Relaxed structures from a DFT study of these cases:
- an O vacancy near the interface of amorphous Al2O3 on amorphous InGaZn4O7
- an O vacancy with added H near the interface of amorphous Al2O3 on amorphous InGaZn4O7

They can include metastable forms and reference structures, such as a clean host or a free molecule. Learned potentials proposed many of the starting structures, and made any amorphous part.

A periodic cell (Al52Ga11HIn11O154Zn44, charge +3), relaxed in r2SCAN:
273
Lattice="11 0 0 0 11 0 0 0 25.5228" pbc="T T T"
Al 3.715 1.416 0.147
O 2.324 0.401 0.185
Zn 4.045 4.361 0.223
O 8.528 7.661 0.23
Al 10.615 4.344 0.51
Zn 5.142 8.883 0.527
Ga 6.743 0.575 0.553
In 7.328 5.691 0.587
Zn 10.452 7.516 0.593
O 8.87 4.13 0.719
O 3.238 8.844 0.726
O 7.084 9.792 0.684
O 5.864 4.167 0.785
O 3.149 5.742 1.231
Zn 8.805 2.273 1.274
O 5.941 7.31 1.372
O 10.523 1.475 1.818
O 4.028 1.921 1.796
O 7.082 1.518 2.13
O 0.792 7.567 2.051
O 0.096 4.443 2.246
In 7.736 8.308 2.192
Zn 1.551 5.746 2.403
Zn 4.542 6.509 2.428
In 5.632 3.131 2.545
O 8.152 6.21 2.537
Zn 2.385 8.82 2.529
Zn 10.754 10.83 2.803
O 9.57 9.226 2.997
Ga 3.087 0.897 3.085
O 1.735 10.599 3.074
Zn 0.435 2.703 3.179
O 4.788 4.883 3.47
O 3.814 7.923 3.6
In 9.126 4.839 3.671
Zn 10.715 7.765 3.669
O 7.015 9.54 3.689
Zn 6.515 0.578 3.831
O 4.546 10.997 3.765
O 2.245 2.385 3.879
O 1.962 5.523 4.406
Zn 5.25 9.012 4.42
O 5.727 2.407 4.485
Ga 8.732 9.942 4.648
O 10.268 3.363 4.716
O 10.36 0.11 4.783
In 3.331 3.913 4.816
Zn 5.799 5.724 4.908
O 9.998 6.345 4.947
O 1.051 8.389 4.939
Zn 2.71 7.292 5.099
Zn 1.153 10.358 5.218
O 7.656 4.973 5.286
O 7.775 0.365 5.403
Zn 4.468 0.629 5.639
O 6.44 7.366 5.594
In 0.415 4.891 5.752
Zn 9.502 1.52 5.928
O 9.016 8.615 5.896
Ga 8.201 6.841 5.964
O 2.602 0.332 6.113
In 6.575 3.245 6.25
O 4.724 4.582 6.161
O 5.046 9.755 6.209
O 1.89 3.645 6.651
In 10.863 8.03 6.697
O 3.366 7.678 6.857
Zn 6.697 10.746 6.919
Zn 1.633 1.679 6.979
O 5.525 1.433 7.09
O 8.299 2.428 7.181
Zn 5.472 8.112 7.244
Zn 3.06 9.635 7.266
O 0.965 9.588 7.41
O 0.597 6.198 7.456
O 10.822 1.529 7.551
O 8.778 6.821 7.785
Zn 4.736 5.066 8.034
O 6.303 3.981 8.277
Zn 2.421 6.823 8.257
O 6.801 9.502 8.382
Zn 9.775 2.874 8.533
Ga 2.02 3.856 8.53
Zn 0.143 10.882 8.549
Zn 4.297 1.192 8.57
O 5.641 6.71 8.558
Zn 7.054 2.275 8.802
O 2.638 2.15 8.894
Zn 7.333 5.576 8.9
O 3.925 10.297 8.901
Zn 10.238 5.733 8.982
O 3.15 5.146 9.159
In 8.377 8.44 9.226
O 0.436 4.029 9.406
O 8.83 4.423 9.379
O 9.622 10.101 9.592
O 2.209 7.758 9.873
O 5.754 1.313 9.956
Zn 5.7 10.148 9.999
O 8.656 1.973 10.078
O 1.241 10.998 10.192
Zn 5.532 7.225 10.411
O 10.293 7.151 10.365
O 7.515 7.017 10.482
In 2.877 9.589 10.609
Ga 8.588 0.269 10.692
In 2.196 1.71 10.987
Ga 8.453 3.608 11.111
Ga 0.979 7.243 11.1
Zn 3.45 5.098 11.209
O 4.745 8.791 11.219
O 7.28 10.128 11.167
O 6.63 3.813 11.331
Zn 10.921 10.079 11.264
Ga 5.433 2.4 11.388
Zn 0.412 4.316 11.378
O 3.741 3.171 11.564
O 3.478 0.26 11.78
O 9.629 4.848 11.861
Zn 8.874 6.864 11.854
O 1.663 5.739 12.032
O 4.916 6.096 11.958
O 0.623 2.528 12.116
O 0.988 8.776 12.106
O 9.65 0.145 12.219
Zn 6.412 5.187 12.733
O 8.453 2.515 12.896
Zn 4.714 7.816 12.97
Zn 7.665 9.752 12.992
O 5.596 1.537 13.123
Ga 10.126 1.754 13.051
Al 4.038 0.505 13.403
O 8.964 8.337 13.374
O 7.957 6.019 13.585
Zn 10.862 8.557 13.718
Zn 9.667 5.144 13.787
O 2.971 7.515 13.837
Zn 4.218 3.227 13.924
Al 1.977 6.048 13.966
O 6.282 8.399 14.049
Ga 7.088 2.303 14.125
O 3.049 1.657 14.177
Zn 1.416 2.681 14.176
O 2.648 4.401 14.211
O 6.151 3.958 14.288
O 0.22 6.635 14.265
O 0.074 1.171 14.443
O 4.15 9.993 14.357
O 10.577 3.711 14.505
Al 7.717 7.457 14.633
O 7.138 10.74 14.625
O 1.171 9.572 14.837
Al 2.801 8.891 14.914
Al 5.729 9.773 15.231
Al 0.281 10.912 15.565
O 7.858 1.91 15.82
Al 5.904 4.809 15.911
O 4.352 5.662 15.945
Al 8.089 0.175 16.03
O 4.492 3.195 16.035
O 1.878 5.981 16.039
O 6.812 6.459 15.984
O 9.623 10.29 15.961
Al 2.98 4.364 16.086
Al 0.268 6.682 16.077
O 8.935 7.617 16.07
Al 10.746 3.829 16.218
O 1.456 3.226 16.334
O 5.265 0.179 16.574
O 10.12 5.468 16.648
O 3.151 8.363 16.559
O 6.288 8.947 16.699
O 7.449 4.324 16.896
Al 8.345 5.92 16.859
Al 4.782 1.806 17.036
Al 9.699 8.885 17.031
O 0.783 0.476 17.085
O 0.324 8.175 17.067
Al 3.448 6.474 17.294
O 9.808 3.055 17.437
Al 1.552 1.909 17.528
Al 7.965 2.696 17.485
Al 6.31 7.525 17.746
Al 1.917 8.609 17.83
O 7.684 10.964 17.761
O 3.249 1.547 17.945
O 3.132 4.659 17.887
Al 6.017 10.273 17.988
O 6.131 2.46 18.083
O 4.974 6.56 18.371
O 7.761 6.626 18.411
O 2.407 7.127 18.602
O 9.441 9.384 18.709
O 2.285 9.999 18.81
O 1.049 2.814 18.991
O 8.764 1.842 19.127
O 5.859 8.835 19.089
Al 8.87 0.076 19.22
Al 3.345 0.345 19.242
Al 10.158 2.994 19.226
Al 2.44 4.039 19.31
O 5.112 0.221 19.383
Al 5.628 3.205 19.561
O 9.123 4.357 19.974
O 6.339 4.783 19.992
Al 8.029 5.748 19.956
Al 5.074 6.029 20.049
O 0.699 8.316 20.039
O 3.908 3.12 20.105
O 1.215 5.146 20.056
Al 9.982 8.489 20.118
O 10.78 0.15 20.305
Al 2.012 6.908 20.31
Al 1.278 10.017 20.391
O 9.161 7.029 20.525
Al 4.929 8.698 20.599
O 7.751 10.706 20.575
O 3.523 5.704 20.734
O 2.469 0.395 20.774
Al 6.13 0.318 20.923
O 6.141 2.156 20.939
O 3.195 8.423 20.961
O 10.604 2.911 21.156
O 5.707 7.203 21.26
H 6.871 2.519 21.48
Al 0.799 4.25 21.461
Al 10.874 1.239 21.734
O 9.588 9.178 21.71
O 5.258 9.992 21.718
Al 9.215 4.155 21.808
Al 4.001 2.853 21.908
O 8.005 5.551 21.985
O 1.719 6.701 22.146
O 2.322 3.633 22.188
Al 8.399 10.394 22.249
Al 8.909 7.266 22.275
O 1.17 9.741 22.289
Al 2.489 0.304 22.545
O 9.334 0.979 22.519
O 4.903 4.27 22.581
O 10.675 4.915 22.633
Al 3.294 5.564 22.561
O 4.069 1.251 22.659
Al 2.581 8.336 22.692
O 7.817 3.267 22.757
O 6.838 0.423 22.865
Al 6.635 4.703 22.892
O 1.169 1.437 22.998
O 7.542 8.015 23.027
Al 5.823 7.442 23.166
O 4.016 7.088 23.337
O 10.304 7.5 23.37
Al 10.627 9.306 23.408
Al 5.109 10.646 23.44
Al 8.023 1.639 23.477
O 3.276 9.974 23.57
Al 0.632 6.304 23.657
O 8.924 9.934 23.943
Al 1.798 3.31 24
O 2.212 5.165 24.049
O 6.393 5.923 24.118
O 5.771 9.011 24.19
O 1.696 7.991 24.296
Al 7.711 8.891 24.659
O 3.305 2.874 24.803
O 0.348 10.044 24.927
O 5.144 0.521 25.112
O 0.43 3.047 25.103
Al 2.129 9.704 25.09
O 8.019 1.529 25.171
O 0.02 5.866 25.306
Zn 2.959 6.929 25.281
Zn 0.437 1.024 25.511

A periodic cell (Al52Ga11HIn11O154Zn44, charge +3), relaxed in r2SCAN:
273
Lattice="11 0 0 0 11 0 0 0 25.5228" pbc="T T T"
Al 3.665 1.335 0.055
Zn 4.012 4.325 0.203
O 8.549 7.661 0.247
Zn 5.135 8.842 0.449
Ga 6.721 0.551 0.501
Al 10.57 4.564 0.531
Zn 10.576 7.789 0.454
Zn 0.523 0.377 0.612
In 7.299 5.684 0.561
O 7.067 9.768 0.647
O 8.87 4.163 0.678
O 3.234 8.765 0.653
O 5.827 4.154 0.783
Zn 8.755 2.303 1.223
O 3.123 5.694 1.263
O 5.914 7.292 1.352
O 3.957 1.821 1.727
O 10.469 1.444 1.847
O 7.032 1.499 2.095
O 0.78 7.597 2.101
O 0.093 4.485 2.228
In 7.712 8.291 2.165
Zn 1.54 5.794 2.441
Zn 4.517 6.506 2.419
In 5.549 3.094 2.508
Zn 2.356 8.826 2.452
O 8.052 6.172 2.563
O 1.646 10.682 2.639
Zn 10.7 10.841 3.027
Ga 3.017 0.891 3.058
O 9.503 9.243 3.053
Zn 0.408 2.762 3.16
O 4.745 4.869 3.468
O 3.743 7.931 3.579
In 9.05 4.859 3.723
Zn 10.681 7.78 3.688
O 6.925 9.522 3.656
Zn 6.428 0.567 3.8
O 4.433 10.98 3.789
O 2.201 2.381 3.863
O 1.929 5.534 4.433
Zn 5.182 8.991 4.423
O 5.675 2.397 4.456
O 10.228 3.38 4.691
Ga 8.594 9.903 4.663
In 3.291 3.913 4.817
O 10.298 0.09 4.904
Zn 5.755 5.708 4.9
O 9.962 6.352 4.979
O 0.967 8.418 5.003
Zn 2.639 7.337 5.1
O 7.609 4.981 5.347
O 7.691 0.364 5.385
Zn 4.382 0.605 5.649
O 6.369 7.357 5.6
Zn 0.959 10.309 5.566
In 0.382 4.887 5.76
O 8.921 8.607 5.906
Zn 9.427 1.5 5.981
Ga 8.122 6.84 6.005
O 2.521 0.296 6.162
O 4.687 4.568 6.167
O 5.006 9.749 6.214
In 6.508 3.223 6.257
O 1.857 3.637 6.652
In 10.737 7.958 6.76
O 3.324 7.688 6.861
Zn 6.634 10.761 6.934
Zn 1.616 1.689 7.048
O 5.448 1.434 7.066
O 8.248 2.425 7.195
Zn 5.444 8.117 7.258
Zn 3.056 9.62 7.312
O 0.579 6.161 7.481
O 0.857 9.532 7.483
O 10.787 1.512 7.577
O 8.802 6.873 7.802
Zn 4.71 5.078 8.035
O 6.27 3.986 8.282
Zn 2.382 6.835 8.265
O 6.771 9.511 8.39
Ga 1.997 3.883 8.534
Zn 4.281 1.213 8.594
Zn 9.764 2.875 8.556
O 5.631 6.713 8.564
Zn 0.104 10.884 8.618
Zn 7.051 2.313 8.841
O 2.618 2.172 8.892
Zn 7.301 5.573 8.944
O 3.898 10.319 8.923
Zn 10.222 5.731 9.027
O 3.128 5.167 9.161
In 8.35 8.483 9.284
O 0.416 4.021 9.418
O 8.807 4.43 9.378
O 9.608 10.122 9.659
O 2.202 7.783 9.876
O 5.747 1.328 9.959
Zn 5.687 10.171 10.021
O 8.645 1.994 10.092
O 1.232 0.024 10.225
Zn 5.516 7.237 10.418
O 10.289 7.167 10.377
O 7.503 7.018 10.493
In 2.862 9.604 10.646
Ga 8.586 0.305 10.748
In 2.197 1.737 10.999
Ga 8.453 3.623 11.136
Ga 0.973 7.273 11.109
Zn 3.447 5.115 11.226
O 4.741 8.809 11.223
O 7.287 10.128 11.17
O 6.625 3.845 11.312
Ga 5.435 2.426 11.392
Zn 0.431 4.34 11.392
Zn 10.93 10.166 11.369
O 3.741 3.189 11.542
O 3.481 0.285 11.788
O 9.641 4.863 11.858
Zn 8.876 6.877 11.867
O 1.669 5.768 12.031
O 4.92 6.109 11.964
O 0.646 2.567 12.135
O 1.001 8.809 12.114
O 9.64 0.227 12.273
Zn 6.419 5.202 12.744
O 8.437 2.55 12.889
Zn 4.736 7.829 12.981
Zn 7.683 9.758 12.999
O 5.626 1.544 13.104
Ga 10.136 1.862 13.13
Al 4.076 0.522 13.4
O 8.986 8.347 13.364
O 7.972 6.028 13.583
Zn 10.876 8.569 13.737
Zn 9.701 5.169 13.791
O 2.982 7.537 13.821
Zn 4.255 3.252 13.964
Al 1.996 6.068 13.982
O 6.307 8.411 14.04
Ga 7.097 2.308 14.137
O 3.121 1.676 14.208
Zn 1.477 2.667 14.184
O 2.664 4.412 14.2
O 0.216 6.63 14.246
O 6.158 3.967 14.287
O 4.177 10.002 14.337
O 0.167 1.145 14.4
O 10.519 3.639 14.474
Al 7.73 7.461 14.64
O 7.162 10.76 14.609
Al 2.829 8.909 14.903
O 1.193 9.569 14.854
Al 5.752 9.799 15.225
Al 0.307 10.924 15.57
O 7.898 1.917 15.809
Al 5.905 4.803 15.932
O 4.364 5.692 15.921
O 9.648 10.292 15.936
Al 8.116 0.182 16.022
O 1.889 6.026 15.993
O 6.836 6.457 15.982
O 4.538 3.233 16.078
Al 2.992 4.398 16.084
Al 0.266 6.698 16.068
O 8.967 7.615 16.057
Al 10.749 3.803 16.189
O 1.473 3.247 16.302
O 5.315 0.198 16.541
O 10.132 5.45 16.589
O 3.189 8.402 16.551
O 6.317 8.948 16.67
Al 8.365 5.898 16.847
O 7.468 4.311 16.885
Al 9.707 8.896 17.028
O 0.781 0.525 17.08
Al 4.818 1.813 17.061
O 0.338 8.188 17.07
Al 3.471 6.506 17.29
O 9.849 3.038 17.43
Al 1.576 1.95 17.531
Al 7.993 2.689 17.5
Al 6.363 7.528 17.727
O 7.728 10.954 17.745
Al 1.942 8.658 17.796
O 3.263 1.531 17.91
O 3.111 4.723 17.856
Al 6.058 10.273 17.965
O 6.179 2.43 18.105
O 5.006 6.583 18.342
O 7.803 6.609 18.395
O 2.4 7.18 18.582
O 9.464 9.378 18.704
O 2.242 10.046 18.805
O 1.099 2.844 18.999
O 8.744 1.871 19.099
O 5.962 8.825 19.063
Al 8.917 0.106 19.232
Al 3.342 0.369 19.248
Al 10.196 2.957 19.232
O 5.101 0.173 19.32
Al 2.532 4.11 19.337
Al 5.72 3.132 19.628
Al 8.089 5.714 19.937
O 3.939 3.115 20.024
O 9.202 4.343 19.962
O 6.404 4.758 19.954
O 1.227 5.173 20.03
Al 5.146 6.004 20.002
Al 9.999 8.491 20.114
O 10.691 0.219 20.194
O 0.733 8.401 20.193
Al 2.048 6.908 20.288
Al 1.188 10.148 20.332
O 9.236 7 20.481
O 3.577 5.647 20.624
Al 5.022 8.694 20.556
O 7.752 10.77 20.56
O 2.443 0.412 20.8
Al 6.129 0.387 20.864
O 3.293 8.361 20.933
O 5.927 2.129 21.071
O 10.628 2.84 21.155
O 5.781 7.185 21.22
Al 0.838 4.183 21.39
O 9.507 9.174 21.678
O 5.292 10.018 21.65
Al 10.903 1.129 21.804
Al 4.276 2.711 21.802
Al 9.264 4.114 21.796
O 8.048 5.54 21.927
O 2.435 3.689 22.099
O 1.831 6.627 22.095
Al 8.939 7.242 22.22
Al 8.362 10.418 22.239
O 0.797 10.309 22.382
O 9.326 0.971 22.545
Al 3.36 5.378 22.471
Al 2.413 0.37 22.61
O 4.959 4.229 22.559
O 10.752 4.882 22.602
Al 2.882 8.1 22.661
O 4.021 1.207 22.765
Al 6.706 4.637 22.846
O 6.842 0.369 22.917
O 7.954 3.323 22.861
O 1.197 1.692 23.04
Al 5.904 7.353 23.131
O 7.599 7.958 23.051
O 4.13 6.918 23.284
O 10.376 7.509 23.258
Al 7.972 1.662 23.424
Al 10.556 9.323 23.374
O 3.231 9.842 23.394
Al 5.106 10.615 23.368
Al 0.683 6.289 23.566
Al 1.853 3.266 23.857
O 2.255 5.121 24.037
O 8.938 9.923 23.955
O 6.472 5.854 24.091
O 1.803 7.907 24.135
O 5.759 8.95 24.119
Al 7.722 8.861 24.647
H 10.758 2.621 24.656
O 3.241 2.846 24.844
Al 2.173 9.524 24.939
O 0.374 3.264 25.026
O 5.102 0.418 25.099
O 7.989 1.536 25.141
O 0.31 9.614 25.155
O 0.082 6.019 25.288
Zn 2.897 6.776 25.255
O 2.276 0.293 25.361

A periodic cell (Al52Ga11HIn11O154Zn44, charge +1), relaxed in r2SCAN:
273
Lattice="11 0 0 0 11 0 0 0 25.5228" pbc="T T T"
Al 3.611 1.326 0.036
Zn 3.673 4.446 0
O 5.747 4 0.178
O 8.942 4.355 0.249
O 8.539 7.684 0.174
Zn 0.52 1.322 0.259
Zn 5.028 8.755 0.343
Zn 2.201 6.998 0.423
Zn 10.5 7.88 0.449
Al 10.745 4.495 0.46
Ga 6.682 0.486 0.566
In 7.312 5.849 0.568
O 7.048 9.721 0.602
O 3.154 8.9 0.777
O 5.861 7.293 1.318
O 3.059 5.616 1.38
O 3.898 1.833 1.705
Zn 8.627 2.351 1.768
O 10.464 1.462 1.886
O 0.916 7.533 2.088
In 7.718 8.31 2.142
O 6.811 1.395 2.17
O 0.095 4.378 2.18
In 5.545 3.096 2.357
Zn 4.487 6.506 2.407
O 8.105 6.205 2.496
Zn 1.487 5.631 2.627
Zn 2.414 8.867 2.653
Zn 10.728 10.764 2.793
O 9.575 9.165 2.928
O 1.685 10.618 3.042
Ga 3.045 0.896 3.106
Zn 0.349 2.694 3.247
O 4.885 4.839 3.321
In 8.757 4.462 3.606
Zn 10.631 7.63 3.635
O 3.817 7.874 3.647
O 6.994 9.539 3.63
O 4.434 10.921 3.799
Zn 6.334 0.559 3.892
O 2.196 2.371 3.87
O 5.386 2.455 4.459
O 2.012 5.443 4.495
Zn 5.307 8.907 4.454
Ga 8.669 9.939 4.594
O 10.286 0.06 4.769
O 10.285 3.231 4.843
In 3.413 3.784 4.803
Zn 5.788 5.703 4.83
O 9.895 6.178 4.834
O 0.974 8.313 4.932
Zn 2.667 7.257 5.133
O 7.698 0.381 5.345
Zn 1.026 10.278 5.283
O 7.572 4.919 5.364
O 6.418 7.346 5.536
Zn 4.343 0.511 5.687
In 0.365 4.81 5.717
O 8.982 8.557 5.759
Zn 9.476 1.552 5.892
Ga 8.196 6.772 5.856
O 4.69 4.67 6.126
O 2.488 0.23 6.168
In 6.458 3.203 6.234
O 5.109 9.737 6.201
O 1.897 3.578 6.651
In 10.764 7.949 6.694
O 3.333 7.714 6.87
Zn 6.689 10.785 6.927
Zn 1.561 1.652 6.986
O 5.427 1.422 7.06
O 8.204 2.373 7.166
Zn 5.438 8.124 7.234
O 0.609 6.138 7.393
O 0.821 9.528 7.444
Zn 2.902 9.593 7.397
O 10.755 1.474 7.572
O 8.831 6.866 7.702
Zn 4.717 5.105 8.009
Zn 2.385 6.775 8.227
O 6.258 3.989 8.261
O 6.801 9.571 8.422
Zn 9.721 2.841 8.514
Ga 2.011 3.825 8.515
O 5.657 6.734 8.537
Zn 4.26 1.175 8.584
Zn 0.091 10.857 8.638
Zn 7.025 2.292 8.807
O 2.599 2.115 8.905
Zn 7.325 5.585 8.856
Zn 10.274 5.697 8.93
O 3.893 10.289 8.928
O 3.141 5.117 9.142
In 8.398 8.471 9.157
O 8.823 4.445 9.322
O 0.43 4.005 9.402
O 9.56 10.124 9.682
O 2.36 7.731 9.842
O 5.709 1.369 9.949
O 8.608 2.023 10.076
Zn 5.724 10.205 10.059
O 10.441 7.15 10.217
O 1.193 10.967 10.257
O 7.558 7.047 10.419
Zn 5.556 7.273 10.391
In 2.869 9.603 10.682
Ga 8.591 0.349 10.807
In 2.166 1.698 10.981
Ga 1.079 7.264 11.041
Ga 8.453 3.669 11.09
Zn 3.478 5.119 11.208
O 4.783 8.828 11.241
O 6.63 3.899 11.333
O 7.212 10.322 11.321
Ga 5.433 2.475 11.377
Zn 0.433 4.39 11.361
Zn 10.82 9.989 11.399
O 3.734 3.2 11.57
Zn 9.003 6.94 11.728
O 3.493 0.31 11.812
O 9.63 4.939 11.818
O 4.951 6.137 11.937
O 1.708 5.776 12.041
O 1.205 8.803 12.044
O 9.781 0.394 12.203
O 0.73 2.651 12.151
Zn 6.492 5.306 12.742
O 9.411 8.623 12.662
O 8.465 2.643 12.869
Zn 4.741 7.838 12.969
Zn 7.766 9.584 13.007
O 5.641 1.617 13.113
Ga 10.187 1.97 13.116
Al 4.12 0.547 13.41
O 8.017 6.223 13.598
Zn 0.028 8.598 13.689
Zn 9.693 5.288 13.768
O 3.017 7.539 13.875
Zn 4.274 3.294 13.967
Al 2.002 6.087 14.005
Ga 7.101 2.432 14.076
Zn 1.557 2.693 14.146
O 6.342 8.32 14.097
O 2.685 4.438 14.242
O 0.234 6.678 14.232
O 3.186 1.679 14.281
O 6.157 4.076 14.298
O 4.227 9.994 14.321
O 0.19 1.26 14.437
O 10.546 3.728 14.361
O 7.217 10.64 14.584
Al 7.59 7.32 14.936
Al 2.862 8.933 14.929
O 1.241 9.639 14.851
Al 5.791 9.77 15.217
Al 0.366 0.012 15.574
O 7.78 1.901 15.727
Al 8.137 0.2 15.944
O 9.036 7.83 15.856
Al 5.865 4.771 16.012
O 4.344 5.716 15.989
O 1.837 6.044 16.021
O 9.71 10.422 15.956
O 4.547 3.265 16.121
Al 10.72 3.765 16.081
Al 2.955 4.435 16.138
Al 0.184 6.717 16.055
O 6.864 6.36 16.215
O 1.452 3.284 16.315
O 5.292 0.184 16.535
O 10.067 5.417 16.525
O 3.181 8.433 16.585
O 6.365 8.938 16.678
O 7.348 4.146 16.954
Al 9.721 8.976 16.982
O 0.861 0.554 17.098
Al 4.773 1.804 17.067
O 0.318 8.198 17.082
O 9.809 2.843 17.211
Al 8.45 5.453 17.39
Al 3.464 6.53 17.354
Al 7.899 2.522 17.489
Al 1.539 2.029 17.591
O 7.73 0.087 17.708
Al 6.384 7.513 17.762
Al 1.913 8.678 17.817
O 3.077 4.737 17.927
Al 6.066 10.292 17.943
O 3.231 1.581 17.951
O 6.116 2.334 18.17
O 4.989 6.62 18.398
O 7.768 6.68 18.505
O 2.404 7.223 18.627
O 9.476 9.483 18.683
O 2.204 10.053 18.843
O 0.971 2.933 19.037
Al 10.112 3.139 19.021
O 9.154 4.652 19.002
O 8.733 1.969 19.126
O 5.979 8.872 19.06
Al 8.931 0.194 19.229
Al 3.31 0.368 19.24
O 5.067 0.161 19.308
Al 2.578 4.252 19.502
Al 5.721 3.12 19.677
O 6.426 4.725 19.957
Al 8.148 5.711 20.007
Al 5.182 5.975 20.026
O 3.937 3.106 20.098
O 1.157 5.312 20.053
Al 9.979 8.564 20.1
O 10.696 0.338 20.249
O 0.712 8.44 20.18
Al 2.009 7.017 20.334
Al 1.184 10.174 20.427
O 9.276 7.063 20.47
O 3.589 5.579 20.629
Al 5.038 8.687 20.552
O 7.76 10.86 20.564
O 2.469 0.429 20.802
Al 6.096 0.379 20.806
O 3.314 8.356 20.987
O 5.923 2.1 21.123
O 10.303 3.156 21.153
O 5.855 7.188 21.153
Al 0.684 4.369 21.409
Al 10.77 1.408 21.698
O 9.558 9.289 21.659
O 5.339 10.021 21.656
Al 4.272 2.632 21.839
O 8.336 5.425 21.828
O 2.255 3.752 22.037
O 1.845 6.632 22.137
Al 9.016 7.145 22.217
Al 8.382 10.495 22.235
Al 9.2 4.072 22.414
O 0.943 10.122 22.378
Al 3.318 5.353 22.51
Al 2.372 0.322 22.599
O 9.281 1.124 22.582
O 3.987 1.153 22.787
O 4.788 4.069 22.811
Al 2.978 8.068 22.764
O 1.11 1.67 22.889
O 10.799 4.835 22.891
Al 5.982 7.254 23.036
O 7.667 7.91 22.989
O 6.865 0.356 23.067
O 4.228 6.835 23.155
O 10.436 7.483 23.231
Al 10.579 9.309 23.342
O 7.813 3.34 23.401
Al 5.103 10.588 23.391
O 3.27 9.829 23.483
Al 8.001 1.57 23.704
Al 0.803 6.345 23.666
Al 1.705 3.258 23.802
Al 6.183 4.206 23.905
O 8.935 9.958 23.915
O 2.281 5.08 24.076
O 6.575 5.881 24.086
O 5.789 8.884 24.07
O 1.928 7.837 24.24
Al 7.703 8.87 24.573
O 3.12 2.776 24.771
Al 2.079 9.572 24.993
O 5.064 0.394 25.124
O 0.392 3.136 25.06
H 8.648 3.76 25.063
O 0.263 9.502 25.075
O 2.14 0.353 25.383
O 8.054 1.544 25.431
O 0.223 6.079 25.395
